Simulation summary

Compound; Space group; System; Theory; Result
Al3In4NP6; R3m; using the Ga4Al3NP6 cell parameters; r²SCAN; "mean nearest-neighbor separation 2.272 Å; average In-site bond length (first coordination sphere) 2.365 Å"
Sb4GaP4As; Imm2; using the In4GaP4As cell parameters; r²SCAN; "mean nearest-neighbor separation 2.495 Å; avg. NN distance at the Sb site (4 neighbors) 2.602 Å"
SnCuAsSe; R3m; using the CuGeAsSe cell parameters; r²SCAN; "mean nearest-neighbor separation 2.367 Å; avg. NN distance at the Sn site (4 neighbors) 2.546 Å"
rhombohedral Sb2Te3; -; strained +1.2% in shear between [11-20] and [0001]; r2SCAN+D3(BJ); "mean nearest-neighbor separation 3.027 Å; shortest Sb–neighbor distance in the first coordination shell 2.994 Å; longest Sb bond length in the first coordination shell 3.167 Å"